Computed values

When the (11-20) surface of Co-Pt-Cu compound Co3PtCu3 (space group #160) (film thickness 5.1 Å) is calculated with GGA-PBEsol, the electron work function is 4.66 eV. We ran optPBE-vdW on a neutral Ni vacancy (site 2 of 4) in PdNi3N (palladium nickel nitride) (space group #8) (30-atom host supercell, chemical potentials taken from the elemental phases) (remark: doubtful: it includes the strain energy of another functional's geometry) and found that its ΔE_f is 1.16 eV. We ran LDA on the (110) surface of L10 FeNi (space group #123) (film thickness 3.5 Å) and found that its N(E) within ~0.2 eV of E_F is 1.009 states/eV per atom, its spin polarisation near the Fermi level is -62.91 % and its highest spin moment of any atom is 2.845 μB. When a substitutional Mn impurity at the Co site in Sc-Co-Ga compound Sc3Co2Ga (space group #123) (1 out of 8) is calculated with r²SCAN (remark: doubtful: it includes the strain energy of another functional's geometry), the ΔE_sub is 1.39 eV. We ran GGA-PBEsol on the (10-10) surface of TiCoAl (space group P63/mmc) (3.6 Å film) and found that its γ_surf is 2.29 J/m^2. When the (101) surface of Mg2Rh3In (space group P4/mmm) (11.9 Å film) is calculated with MS1, the N(E) within ~0.2 eV of E_F is 0.474 states/eV per atom. When a 2D form of LaTlI (lanthanum thallium iodide) (space group #164) (2 ML) is calculated with GW (G₀W₀@PBEsol), the computed VBM–CBM gap is 0.48 eV. We ran r²SCAN on the Sr-Mg-Al compound SrMg7Al5 (space group #8) and found that its lattice constant a is 11.44 Å, its unit-cell edge length b is 9.904 Å and its unit-cell edge length c is 5.630 Å. We ran r2SCAN+D3(BJ)-ATM on a neutral Ge vacancy (site 2 of 3) in ScGe2 (scandium germanide) (space group #15) (supercell of 48 atoms) and found that its N(E) within ~0.4 eV of E_F is 0.412 states/eV per atom. When a substitutional Ti impurity at the Mo site in TaWMo2N4 (tantalum tungsten molybdenum nitride) (space group #164) (1 out of 8) is calculated with r²SCAN, the N(E) within ~0.4 eV of E_F is 0.317 states/eV per atom. When Sr6AsP2At3 (space group #12) is calculated with DD-PBE0, the computed VBM–CBM gap is 2.42 eV. We ran r²SCAN on a neutral As vacancy (site 7 of 8) in ordered In0.375Ga0.625As (space group #1) (32-atom host supercell, chemical potentials taken from the elemental phases) and found that its ΔE_f is 3.62 eV. We ran HSE12s on the (11-20) surface of KCdBiCl6 (space group P312) (13.8 Å film) and found that its computed smallest direct gap is 4.615 eV. We ran GGA-PBEsol on SrScAs (strontium scandium arsenide) (space group #129) and found that its cell volume per atom is 28.0 A^3/atom. We ran HSE on NiPdIr4Si4 (nickel palladium iridium silicide) (space group #12) and found that its N(E) within ~0.4 eV of E_F is 0.313 states/eV per atom and its alloy formation enthalpy from the P-3m1 parent compounds NiIr2Si2 and PdIr2Si2 is 5.657 meV/atom. When a neutral V vacancy in VAu (space group P4/nmm) (32-atom cell, V-rich) is calculated with SevenNet-0 (machine-learned potential) (remark: doubtful: it relaxed to a cell whose proportions differ from the given one's by over 8%), the ΔE_f is 1.61 eV.